* monoclinic zirconia (P2_1/c), point defect Ti_Zr, total magnetic moment 1 μB for q = +1 and 0 μB for q = 0: HISS (remark: the same atoms are lower as another defect; such values missed their lab check) vertical emission energy if radiative (electron capture at charge +1) 3.67 eV
* diamond cubic Si (Fd-3m), S on Si's site next to interstitial O, net spin 0 μB at charge +2 and 1 μB at charge +1: hybrid DFT (HSE06) (remark: such energies were too low in their lab check) vertical emission energy if radiative (electron capture at charge +2) 0.52 eV, vertical photoionization energy (electron release from charge +1) 0.91 eV, vertical emission energy if radiative (hole capture at charge +1) 0.24 eV, vertical photoionization energy (hole release from charge +2) 0.62 eV
* monoclinic hafnium oxide (P2_1/c), Ta_Hf-Ba_Hf associate, N↑ − N↓ equivalent to 1 μB at q = 0 and 0 μB at q = -1, higher-lying local minimum at q = -1: HISS (remark: one charge is never the lowest (negative U); such values missed their lab check) vertical emission energy if radiative (electron capture at charge 0) 2.93 eV, vertical photoionization energy (electron release from charge -1) 6.12 eV
* cubic indium oxide, point defect Au_In, on In bonded to 6 O at 2.19 Å on average, magnetization 1 μB per cell at charge +1 and 0 μB per cell at charge 0, not the lowest-energy form at charge +1: HISS (remark: one charge is never the lowest (negative U); the host also self-traps holes; such values missed their lab check) vertical emission energy if radiative (hole capture at charge 0) 0.34 eV, vertical photoionization energy (hole release from charge +1) 2.55 eV